r2SCAN+rVV10 run on CsScIn2I6 (R3) finished: average volume per atom = 45 Å³ per atom
r2SCAN+rVV10 run on Ag5MnBr12 (C2/m) finished: average volume per atom = 27 Å³ per atom
DFT (r2SCAN) run on Hf3PdPt2ZnIn2 (Amm2) finished: mean ε2 over 800–2500 nm (interband only, no Drude term) = 21
DFT (r2SCAN) run on MnNp2N3 (Immm) finished: density of states at the Fermi energy including spin-orbit interaction = 0.39 per eV per atom
r2SCAN+rVV10 shifted to the HSE06 gap run on Sr4GeAs4 (P-43n) finished: n∞ = 2.90, electronic dielectric constant = 8.42, index of refraction at 589 nm = 3.68, lowest photon energy with direct absorption coefficient α_dir ≥ 1 μm⁻¹ = 1.77 eV, calculated offset of the absorption onset above the band gap = 0.36 eV, lowest photon energy with direct absorption coefficient α_dir ≥ 10 μm⁻¹ = 2.13 eV
DFT (r2SCAN) run on Li3CaReN3 (R-3) finished: 5d orbital population per Re atom (occupied states) = 5.0, rhenium 5d band centre (filled states only, valence band top at zero) = -4.72 eV, 2p orbital population per N atom (occupied states) = 4.5, nitrogen 2p band centre (filled states only, valence band top at zero) = -3.86 eV
hybrid DFT (HSE06) run on Rb2BaU2S7 (I4/mmm) finished: calculated band gap Eg = 2.0 eV
DFT (r2SCAN) run on Y3Au2Zn2Si4 (Immm) finished: reflectance at 450 nm = 47 %, reflectance at 550 nm = 48 %, reflectance at 633 nm = 50 %, reflectance at 650 nm = 50 %